With DFT (r2SCAN), we obtain for Pd2Zn3 (R-3m) a DOS(EF) of 0.18 per eV per atom.
With DFT (r2SCAN), we obtain for CuBa2Ge2Si (Fmmm, no. 69) a DOS(EF) of 0.15 per eV per atom.
With r²SCAN+U, we obtain for InFe2Ba3O9 (P-3m1, no. 164) a DOS(EF) of 0.18 per eV per atom.
Calculations on 6R-CaGe2 (R-3m, no. 166) with DFT (r2SCAN) yield a DOS(EF) of 0.11 per eV per atom.
Calculations on La2Y3Si4 (P21/c) with DFT (r2SCAN) yield a DOS(EF) of 0.67 per eV per atom.
With r²SCAN+rVV10, we obtain for PdCsSe (C2/m, no. 12) a DOS(EF) of 0.24 per eV per atom.
With DFT (r2SCAN), we obtain for Sc6GeSi2Se3 (C2/m, no. 12) a DOS(EF) of 0.16 per eV per atom.
Calculations on La2RuPt (P4/mmm) with DFT (r2SCAN) yield a DOS(EF) of 0.27 per eV per atom.